Simulation summary

crystal	symmetry	case	theory	remark	number of unpaired electrons outside 4f shells in charge state 0
Ba2TmNbO6	Fm-3m	Mg on Tm's site	r2SCAN with HSE06 band edges	further charges may be stable	1
monoclinic Mo₄Nd₂TlLiO₁₆	C2/c, No. 15	Nd_Li center	r2SCAN with HSE06 band edges	further charges may be stable	2
orthorhombic Na₂RbBO₃	Pmmn, No. 59	Pr_Na center	r2SCAN with HSE06 band edges	further charges may be stable	2
rhombohedral VCu₃Te₃S	R3m, No. 160	Pm_Cu center	r2SCAN with HSE06 band edges	further charges may be stable	2